{"compound": "Hf2PdAu", "space_group": "Fm-3m", "method": "PBEsol", "E_form [eV per atom]": -0.52}
{"compound": "Au2Ag8InSb", "space_group": "C2/m", "method": "r²SCAN", "E_form [eV per atom]": -0.03}
{"compound": "BaPtCdSn2", "space_group": "Imm2", "method": "r2SCAN+SOC", "remark": "doubtful: it includes the strain energy of another functional's geometry", "E_form [eV per atom]": -0.64}
{"compound": "FrGaTe2", "space_group": "P63/mmc", "method": "PBEsol", "E_form [eV per atom]": -0.42}
{"compound": "Ca2LaTaO6", "space_group": "R-3", "method": "MS0", "E_form [eV per atom]": -3.27}
{"compound": "Li6PN", "space_group": "P-3m1", "system": "2/2 SL", "method": "PBEsol", "E_form [eV per atom]": -0.49}
{"compound": "Mg2Hg2TeSe3", "space_group": "Cm", "method": "r²SCAN", "E_form [eV per atom]": -0.78}
{"compound": "BeMg3O4", "space_group": "I-42m", "method": "LDA", "E_form [eV per atom]": -2.86}